Calculated properties

Calculations on a Hf atom (bonded to 5 O at 1.99 to 2.18 Å and 1 Hf at 3.56 Å; 2.0 Å from the defect's centre; 5.1 Å into the amorphous HfO2 from the interface) at an O vacancy (charge +1; spin moment 1 μB; 3.2 Å into the amorphous HfO2 from the interface) in a stack of monolayer WS2 capped with amorphous HfO2 with HSE06 on HSE06+D3(BJ) geometries (remark: one small model of the interface) yield an intrinsic-atomic-orbital (IAO) charge of Hf (ground state) of 1.38 e. With HSE06, we obtain for a Hf atom (bonded to 6 O at 1.96 to 2.41 Å; 2.8 Å from the defect's centre; 4.6 Å into the amorphous HfO2 from the interface) at interstitial H (charge +1; 3.3 Å into the amorphous HfO2 from the interface) in a stack of all-amorphous HfO2-on-InGaZnO4 stack (remark: one small model of the interface) an intrinsic-atomic-orbital (IAO) charge of Hf (ground state) of 1.55 e. Calculations on a Hf atom (bonded to 1 H at 1.99 Å and 7 O at 2.07 to 2.39 Å; bonded to the added H; 4.2 Å into the monoclinic HfO2 from the interface) at interstitial H (charge -1; 4.5 Å into the monoclinic HfO2 from the interface) in a stack of layer of (001)-oriented m-HfO2 with an amorphous SiO2 underlayer with HSE06 (remark: one small model of the interface) yield an intrinsic-atomic-orbital (IAO) charge of Hf (ground state) of 1.47 e. With HSE06, we obtain for a Hf atom (bonded to 5 O at 1.98 to 2.11 Å; 3.2 Å from the defect's centre; 1.0 Å into the amorphous HfO2 from the interface) at an O vacancy with added 2 H (charge +2; 1.4 Å into the amorphous InGaZn4O7 from the interface) in a stack of all-amorphous HfO2-on-InGaZn4O7 stack (remark: one small model of the interface; includes a wider rearrangement of the stack; atoms move off their sites) an intrinsic-atomic-orbital (IAO) charge of Hf (ground state) of 1.48 e.